Relaxed structures from a DFT study of CH2NH2 adsorbed on Al-terminated NiAl(100)

They can include metastable forms and reference structures, such as a clean host or a free molecule. Learned potentials proposed many of the starting structures, and made any amorphous part.

A slab (Al48CH4NNi36), relaxed in rev-vdW-DF2 with the first 48 atoms held:
90
Lattice="10.3862 0 0 -3.9947 9.5872 0 0 0 25" pbc="T T F"
Al 1.997 0.4 6
Al 5.992 1.198 6
Al -0.399 1.997 6
Al 3.595 2.796 6
Al 7.59 3.595 6
Al 1.198 4.394 6
Al 5.193 5.193 6
Al -1.198 5.992 6
Al 2.796 6.791 6
Al 6.791 7.59 6
Al 0.399 8.389 6
Al 4.394 9.188 6
Ni 0 0 7.44
Ni 3.995 0.799 7.44
Ni 7.989 1.598 7.44
Ni 1.598 2.397 7.44
Ni 5.593 3.196 7.44
Ni -0.799 3.995 7.44
Ni 3.196 4.794 7.44
Ni 7.19 5.593 7.44
Ni 0.799 6.392 7.44
Ni 4.794 7.19 7.44
Ni -1.598 7.989 7.44
Ni 2.397 8.788 7.44
Al 1.997 0.4 8.881
Al 5.992 1.198 8.881
Al -0.399 1.997 8.881
Al 3.595 2.796 8.881
Al 7.59 3.595 8.881
Al 1.198 4.394 8.881
Al 5.193 5.193 8.881
Al -1.198 5.992 8.881
Al 2.796 6.791 8.881
Al 6.791 7.59 8.881
Al 0.399 8.389 8.881
Al 4.394 9.188 8.881
Ni 0 0 10.321
Ni 3.995 0.799 10.321
Ni 7.989 1.598 10.321
Ni 1.598 2.397 10.321
Ni 5.593 3.196 10.321
Ni -0.799 3.995 10.321
Ni 3.196 4.794 10.321
Ni 7.19 5.593 10.321
Ni 0.799 6.392 10.321
Ni 4.794 7.19 10.321
Ni -1.598 7.989 10.321
Ni 2.397 8.788 10.321
Al 1.982 0.383 11.775
Al 5.987 1.23 11.766
Al -0.395 1.963 11.77
Al 3.607 2.814 11.772
Al 7.6 3.598 11.783
Al 1.23 4.4 11.766
Al 5.197 5.191 11.762
Al -1.198 5.984 11.773
Al 2.8 6.799 11.777
Al 6.791 7.592 11.775
Al 0.361 8.384 11.765
Al 4.386 9.187 11.779
Ni 3.969 0.815 13.204
Ni 1.621 2.389 13.208
Ni -0.716 3.939 13.194
Ni 0.806 6.395 13.239
Ni 2.312 8.84 13.176
Ni 7.985 1.599 13.275
Ni 5.613 3.236 13.294
Ni 3.243 4.834 13.297
Ni 7.164 5.625 13.257
Ni 4.83 7.162 13.252
Ni -1.648 7.951 13.314
Ni 6.362 9.527 13.312
Al 2.001 0.415 14.614
Al 5.96 1.221 14.62
Al -0.373 1.966 14.616
Al 3.59 2.789 14.621
Al 7.664 3.618 14.611
Al 1.244 4.393 14.619
Al -1.172 5.913 14.581
Al 2.772 6.873 14.605
Al 0.36 8.4 14.612
Al 4.305 9.159 14.6
Al 5.218 5.192 14.662
Al 6.785 7.599 14.751
N 5.436 5.787 16.58
C 6.439 6.936 16.653
H 4.512 6.139 16.869
H 7.368 6.524 17.074
H 5.68 5.036 17.238
H 6.058 7.691 17.357

A slab (Al48CH4NNi36), relaxed in rev-vdW-DF2 with the first 48 atoms held:
90
Lattice="10.3862 0 0 -3.9947 9.5872 0 0 0 25" pbc="T T F"
Al 1.997 0.4 6
Al 5.992 1.198 6
Al -0.399 1.997 6
Al 3.595 2.796 6
Al 7.59 3.595 6
Al 1.198 4.394 6
Al 5.193 5.193 6
Al -1.198 5.992 6
Al 2.796 6.791 6
Al 6.791 7.59 6
Al 0.399 8.389 6
Al 4.394 9.188 6
Ni 0 0 7.44
Ni 3.995 0.799 7.44
Ni 7.989 1.598 7.44
Ni 1.598 2.397 7.44
Ni 5.593 3.196 7.44
Ni -0.799 3.995 7.44
Ni 3.196 4.794 7.44
Ni 7.19 5.593 7.44
Ni 0.799 6.392 7.44
Ni 4.794 7.19 7.44
Ni -1.598 7.989 7.44
Ni 2.397 8.788 7.44
Al 1.997 0.4 8.881
Al 5.992 1.198 8.881
Al -0.399 1.997 8.881
Al 3.595 2.796 8.881
Al 7.59 3.595 8.881
Al 1.198 4.394 8.881
Al 5.193 5.193 8.881
Al -1.198 5.992 8.881
Al 2.796 6.791 8.881
Al 6.791 7.59 8.881
Al 0.399 8.389 8.881
Al 4.394 9.188 8.881
Ni 0 0 10.321
Ni 3.995 0.799 10.321
Ni 7.989 1.598 10.321
Ni 1.598 2.397 10.321
Ni 5.593 3.196 10.321
Ni -0.799 3.995 10.321
Ni 3.196 4.794 10.321
Ni 7.19 5.593 10.321
Ni 0.799 6.392 10.321
Ni 4.794 7.19 10.321
Ni -1.598 7.989 10.321
Ni 2.397 8.788 10.321
Al 0.384 8.401 11.735
Al 4.407 9.178 11.733
Al 2.045 0.432 11.762
Al 5.98 1.218 11.77
Al -0.403 2.01 11.759
Al 3.607 2.843 11.822
Al 7.568 3.582 11.785
Al 1.227 4.412 11.8
Al 5.171 5.152 11.826
Al -1.188 5.976 11.762
Al 2.804 6.767 11.779
Al 6.747 7.553 11.757
Ni 0.067 0.015 13.106
Ni -1.67 7.959 13.126
Ni 2.4 8.786 13.116
Ni -0.801 3.983 13.192
Ni 7.206 5.559 13.247
Ni 7.975 1.579 13.27
Ni 1.58 2.422 13.257
Ni 0.822 6.427 13.281
Ni 4.75 7.127 13.325
Ni 4.018 0.9 13.356
Ni 5.67 3.065 13.442
Ni 3.109 4.994 13.53
Al 0.251 8.398 14.462
Al 4.553 9.191 14.472
Al 1.968 0.386 14.612
Al -0.398 1.973 14.635
Al 3.553 2.884 14.638
Al 5.244 5.152 14.647
Al -1.198 6.003 14.621
Al 6.803 7.595 14.609
Al 6.055 0.972 14.706
Al 7.668 3.588 14.672
Al 1.1 4.404 14.671
Al 2.729 7.079 14.826
N 6.309 0.037 16.593
C 2.447 8.082 16.661
H 7.171 0.447 16.981
H 1.517 7.715 17.125
H 5.558 0.327 17.235
H 3.259 7.862 17.373
